Compound; Case; Functional; Remark; Result
(100) germanium with a 2×1 dimer reconstruction and every dimer atom singly Cl-terminated; "etch step (*Ge)2GeCl2 + H2O(g) → (*Ge)GeCl2(OH) + *GeH (H2O breaking the Ge-Ge back bond; once the site has reacted with 1 Cl2), 1.28 nm² cell"; rev-vdW-DF2//r2SCAN+rVV10; "not checked against measurements; includes the strain of a crowded layer"; "E_ads of the reactant (negative if bound) -0.42 eV; energy of reaction (infinitely separated reactants to product) -0.34 eV"
clean InAs(111)B-(2×2) surface; reaction Zn(C2H5)2(g) → ZnC2H5* + C2H5* (dissociative adsorption) at two atoms of one trimer (bare As and bare As), 1.92 nm² cell; HSE06-D3(BJ)//r2SCAN+rVV10; not checked against measurements; "reactant adsorption energy (negative if bound) -0.83 eV; E_rxn (product vs. separated reactants) -1.56 eV"
beta-ZrF4 (100); "ligand transfer F* + AlCl(CH3)2 → CH3* + AlFCl(CH3), which hands CH3 to a top Zr atom (originally bonded to 6 F; already with 1 CH3 in place of as many F), 1.54 nm² cell"; r2SCAN+rVV10; not checked against measurements; "reactant adsorption energy before reaction (negative means binding) -1.77 eV; energy of reaction from the isolated reactants to the adsorbed products, without desorption -0.89 eV; E_rxn for the most stable form of the surface found, isolated reactants to isolated products 0.61 eV"
a-Si3N4 surface model with 4.3 NH2 sites and 4.3 NH sites per nm²; "etch step (*N)SiF3 + H2O(g) → *NH + SiF3(OH)(g) (H2O breaking the last Si-N back bond; once the site has reacted with 2 HF), at the Si that starts bonded to F at 1.58, F at 1.58, F at 1.58 and N at 1.67 Å, whose 1.67 Å bond breaks, 1.16 nm² cell"; r2SCAN+rVV10; "not checked against measurements; one patch of a glass that a learned potential made; one site of one small amorphous model; the surface is metastable, as it has a lower form"; E_ads of the reactant (negative if bound) -0.51 eV